Simulation summary

A neutral bromine vacancy (site 1 of 2) in Na2AgSbBr6 (space group R3) (supercell size: 40 atoms, reference: pure elements) was studied in DFT (LDA) (remark: doubtful: it includes the strain energy of another functional's geometry), where its energy of formation equals 2.89 eV. A neutral N vacancy in Ti3InN2 (space group P63/mmc) (48-atom cell, from the pure elements) was studied in DFT-PBEsol, where its energy of formation equals 3.78 eV.